DFT results

Task: estimate the HSE result for Rb2IBrF2 (No. 63).
Answer: maximum phonon frequency at Γ (simulation cell) 262.4 1/cm and mixing energy relative to RbBrF and RbIF in the I4/mmm structure -17.33 meV/atom

Q: What does HISS give for sodium oxide (Na2O) (No. 136)?
A: The maximum phonon frequency at Γ (simulation cell) is 416.9 1/cm.

Q: What does GGA-PBEsol give for ZrMnCu2Se4 (No. 42)?
A: The maximum phonon frequency at Γ (simulation cell) is 266.5 1/cm and the maximum local spin moment is 4.060 Bohr magnetons.

Task: estimate the r²SCAN result for Zn3HgSeTe2S (No. 6).
Answer: maximum phonon frequency at Γ (simulation cell) 288.6 1/cm and mixing energy relative to HgZn3SeTe3 and HgZn3SeS3 in the Pmm2 structure 17.19 meV/atom

Task: estimate the HSE result for tin dioxide (SnO2) (No. 182).
Answer: maximum phonon frequency at Γ (simulation cell) 970.6 1/cm

Q: What does GFN1-xTB (tight binding) give for ordered Sn0.25Si0.625Ge0.125 (No. 6)?
A: The maximum phonon frequency at Γ (simulation cell) is 472.6 1/cm and the mixing energy relative to SnGe3 and SnSi3 in the R3m structure is -39.48 meV/atom.

Task: estimate the Stillinger-Weber (force field) result for ordered ZnS0.5Se0.5 (No. 8).
Answer: maximum phonon frequency at Γ (simulation cell) 443.8 1/cm

Q: What does SevenNet-l3i5 (machine-learned potential) give for BiInS2 (No. 12) (at 4 GPa) (remark: doubtful)?
A: The maximum phonon frequency at Γ (simulation cell) is 393.5 1/cm.

Task: estimate the HSE result for Pt3Pd3Hf2 (No. 69).
Answer: maximum phonon frequency at Γ (simulation cell) 215.4 1/cm and mixing energy relative to HfPd3 and HfPt3 in the Pm-3m structure -23.73 meV/atom

Task: estimate the r²SCAN result for Ga4AsP3 (P-43m).
Answer: maximum phonon frequency at Γ (simulation cell) 358.0 1/cm and mixing energy relative to GaP and GaAs in the F-43m structure 6.204 meV/atom

Q: What does HISS+SOC give for NbLiSe3 (No. 161)?
A: The maximum phonon frequency at Γ (simulation cell) is 323.1 1/cm.

Task: estimate the GGA-PBEsol result for ScCaPO (No. 51).
Answer: maximum phonon frequency at Γ (simulation cell) 534.1 1/cm

Task: estimate the DFT-LDA result for HgCaSrGe (No. 119).
Answer: maximum phonon frequency at Γ (simulation cell) 183.8 1/cm

Q: What does r²SCAN+rVV10 give for NiSe6IBr (No. 1)?
A: The maximum phonon frequency at Γ (simulation cell) is 299.1 1/cm and the mixing energy relative to NiSe6Br2 and NiSe6I2 in the P-1 structure is 2.610 meV/atom.

Task: estimate the GGA-PBEsol result for ordered Ba0.25Sr0.75O (No. 194).
Answer: maximum phonon frequency at Γ (simulation cell) 488.5 1/cm

Q: What does GGA-PBEsol give for SnMnLi2Se4 (No. 82) (+1.5% biaxial strain in the (001) plane)?
A: The maximum phonon frequency at Γ (simulation cell) is 346.3 1/cm, the maximum local spin moment is 4.141 Bohr magnetons, the strain energy is 0.912 meV/atom and the average in-plane normal stress (+ tensile, − compressive) is 0.385 GPa.

Q: What does HSE give for Li2SOH2 (No. 31) (remark: doubtful: two programs disagree under PBEsol)?
A: The maximum phonon frequency at Γ (simulation cell) is 3785 1/cm.

Q: What does HSE06+D3 give for NaAlP2Se3S3 (P1)?
A: The maximum phonon frequency at Γ (simulation cell) is 564.5 1/cm and the mixing energy relative to NaAlP2Se6 and NaAlP2S6 in the C2 structure is 5.815 meV/atom.

Task: estimate the PET-OMAD-S (machine-learned potential) result for Sn4P7N (No. 146).
Answer: maximum phonon frequency at Γ (simulation cell) 688.0 1/cm and mixing energy relative to SnN2 and SnP2 in the Pa-3 structure 55.07 meV/atom

Task: estimate the rVV10 result for TeOS (P21/m).
Answer: maximum phonon frequency at Γ (simulation cell) 559.3 1/cm

Task: estimate the r²SCAN result for CsTaF3 (Pm-3m) (remark: doubtful: the cells may be in different spin or electronic states, so their differences needn't come from the stated change).
Answer: maximum phonon frequency at Γ (simulation cell) 411.4 1/cm

Q: What does EAM (force field) give for ordered Mo0.5W0.5Co3 (No. 65)?
A: The maximum phonon frequency at Γ (simulation cell) is 293.0 1/cm and the mixing energy relative to MoCo3 and WCo3 in the I4/mmm structure is -1.007 meV/atom.

Task: estimate the HSE result for Cd2KCsSPo2 (No. 8).
Answer: maximum phonon frequency at Γ (simulation cell) 306.7 1/cm and mixing energy relative to Cs2Cd2SPo2 and K2Cd2SPo2 in the C2/m structure 2.110 meV/atom

Q: What does GGA-PBEsol give for K2GeAs2 (Ibam)?
A: The maximum phonon frequency at Γ (simulation cell) is 269.4 1/cm.